DFT results

Within MACE-MPA-0 (machine-learned potential), CuNa$_{5}$O$_{2}$Te (P4/mmm, No. 123) is found to have a G$_{VRH}$ of 15.97 GPa, an E$_{Hill}$ of 41.17 GPa, a single-crystal elastic constant C11 of 63.96 GPa, a single-crystal elastic constant C12 of 14.96 GPa, a single-crystal elastic constant C13 of 20.24 GPa and a single-crystal elastic constant C33 of 53.94 GPa.
Within SevenNet-0 (machine-learned potential), Ga$_{3}$IrCe (I4mm, No. 107) (remark: doubtful: it relaxed to a cell whose proportions differ from the given one's by over 8%) is found to have a G$_{VRH}$ of 20.36 GPa, an E$_{Hill}$ of 56.92 GPa, a single-crystal elastic constant C11 of 118.9 GPa, a single-crystal elastic constant C12 of 64.16 GPa, a single-crystal elastic constant C13 of 86.09 GPa and a single-crystal elastic constant C33 of 136.1 GPa.
Within PET-OMat-S (machine-learned potential), In2SnGeSe4 (P2/m) is found to have a G$_{VRH}$ of 20.42 GPa, an E$_{Hill}$ of 53.65 GPa, a Hill-averaged Poisson ratio of 0.314, an aggregate compressional wave velocity V$_{P}$ of 3.550 km s⁻¹, an aggregate shear-wave velocity V$_{S}$ of 1.850 km s⁻¹ and a Debye temperature from elastic constants of 209.0 K.
InFe$_{2}$Nb$_{2}$ (P4/mbm, No. 127) was studied in MACE-MPA-0 (machine-learned potential), where its G$_{VRH}$ equals 59.89 GPa, its E$_{Hill}$ equals 157.5 GPa, its single-crystal elastic constant C11 equals 215.1 GPa, its single-crystal elastic constant C12 equals 117.3 GPa, its single-crystal elastic constant C13 equals 107.9 GPa and its single-crystal elastic constant C33 equals 186.0 GPa.
Within PET-OMAD-S (machine-learned potential), In$_{2}$Au$_{4}$Ca (I4/mmm, No. 139) is found to have a G$_{VRH}$ of 22.14 GPa, an E$_{Hill}$ of 61.47 GPa, a single-crystal elastic constant C11 of 138.0 GPa, a single-crystal elastic constant C12 of 77.58 GPa, a single-crystal elastic constant C13 of 63.19 GPa and a single-crystal elastic constant C33 of 143.0 GPa.
Within PET-OMat-S+D3(BJ) (machine-learned potential), orthorhombic I5KRb4 (Immm, orthorhombic) is found to have a G$_{VRH}$ of 5.29 GPa, an E$_{Hill}$ of 13.77 GPa, a Hill-averaged Poisson ratio of 0.301, an aggregate compressional wave velocity V$_{P}$ of 2.298 km s⁻¹, an aggregate shear-wave velocity V$_{S}$ of 1.225 km s⁻¹ and a Debye temperature from elastic constants of 112.2 K.
CaTiCl6 (R-3) was studied in LDA, where its G$_{VRH}$ equals 15.68 GPa, its E$_{Hill}$ equals 41.05 GPa, its single-crystal elastic constant C11 equals 58.33 GPa, its single-crystal elastic constant C12 equals 22.07 GPa and its single-crystal elastic constant C13 equals 26.14 GPa.
InCr$_{3}$ (Pm-3n, No. 223) was studied in BEEF-vdW (remark: doubtful: the cell is unstable against strain in DFT), where its G$_{VRH}$ equals 51.31 GPa, its E$_{Hill}$ equals 140.9 GPa, its single-crystal elastic constant C11 equals 256.6 GPa, its single-crystal elastic constant C12 equals 148.5 GPa, its single-crystal elastic constant C44 equals 49.58 GPa and its Hill-averaged Poisson ratio equals 0.373.
Cu2CdSiS2Se2 (Fmm2) was studied in r2SCAN, where its G$_{VRH}$ equals 28.14 GPa, its E$_{Hill}$ equals 74.87 GPa, its Hill-averaged Poisson ratio equals 0.330, its aggregate compressional wave velocity V$_{P}$ equals 4.755 km s⁻¹ and its aggregate shear-wave velocity V$_{S}$ equals 2.394 km s⁻¹.
Bi$_{2}$Se$_{3}$ (P-3m1, No. 164) was studied in PBEsol+D3(BJ), where its G$_{VRH}$ equals 20.58 GPa, its E$_{Hill}$ equals 54.58 GPa, its single-crystal elastic constant C11 equals 82.49 GPa, its single-crystal elastic constant C12 equals 37.65 GPa and its single-crystal elastic constant C13 equals 38.63 GPa. When Bi2Se3 (R-3m) is measured, the Young's modulus is 58.6 GPa (film, polycrystalline, (00l)-textured, nanoindentation).
TiNbPt10 (C2/m) was studied in SevenNet-l3i5 (machine-learned potential), where its G$_{VRH}$ equals 59.26 GPa, its E$_{Hill}$ equals 163.8 GPa, its Hill-averaged Poisson ratio equals 0.382, its aggregate compressional wave velocity V$_{P}$ equals 4.107 km s⁻¹, its aggregate shear-wave velocity V$_{S}$ equals 1.795 km s⁻¹ and its Debye temperature from elastic constants equals 240.8 K.
Ag3Co3Al (R3m) was studied in EAM (force field), where its G$_{VRH}$ equals 48.65 GPa, its E$_{Hill}$ equals 130.5 GPa, its single-crystal elastic constant C11 equals 218.9 GPa, its single-crystal elastic constant C12 equals 105.6 GPa, its single-crystal elastic constant C13 equals 90.95 GPa and its single-crystal elastic constant C33 equals 222.7 GPa.